Simulation summary

GGA-PBEsol gives monoclinic Zn₃STe₂ in #9 (remark: doubtful) a direction-averaged optical dielectric constant of 8.272 and a n∞ (orientational average) of 2.876.

GGA-PBEsol predicts that cubic Fr₂TlInI₆ in #225 has a direction-averaged optical dielectric constant of 5.979, a n∞ (orientational average) of 2.445 and a signed birefringence (nε − nω) of 0.000.

HLE16 gives monoclinic InHOS in #11 a direction-averaged optical dielectric constant of 3.802 and a n∞ (orientational average) of 1.950.

GGA-PBEsol predicts that monoclinic potassium thiogallate in #15 has a direction-averaged optical dielectric constant of 4.003 and a n∞ (orientational average) of 2.001.